Computed values

[r2SCAN+rVV10] Zn_4 supported on the 0.5 ML (2×1) phase of O chemisorbed in the threefold hollows of W(110), minimum-energy surface-parallel geometry (remark: the flat form isn't level): shortest Zn-Zn distance in the cluster = 2.48 angstrom, shortest interatomic distance to O in the surface = 2.05 angstrom, net atomic charge summed over the cluster, Bader method = 0.62 e, Σm_Hirshfeld over the cluster atoms (spin only) = 0.0 Bohr magnetons, binding energy of the cluster to the surface, relative to the free cluster in the same frozen geometry (positive if bound) = 4.73 eV
[r2SCAN+rVV10] a 6-atom Zn cluster on monolayer h-BN, lowest heaped or upright form: shortest Zn-Zn distance in the cluster = 2.53 angstrom, shortest interatomic distance to B in the surface = 3.25 angstrom, net atomic charge summed over the cluster, Bader method = 0.08 e, Σm_Hirshfeld over the cluster atoms (spin only) = 0.0 Bohr magnetons, binding energy of the cluster to the surface, relative to the free cluster in the same frozen geometry (positive if bound) = 0.71 eV
[RPBE] Zn cluster with 6 atoms on Co(0001), minimum-energy surface-parallel geometry: shortest Zn-Zn distance in the cluster = 2.65 angstrom, shortest interatomic distance to Co in the surface = 2.47 angstrom, net atomic charge summed over the cluster, Bader method = 0.47 e, Σm_Hirshfeld over the cluster atoms (spin only) = 0.0 Bohr magnetons, binding energy of the cluster to the surface, relative to the free cluster in the same frozen geometry (positive if bound) = 6.12 eV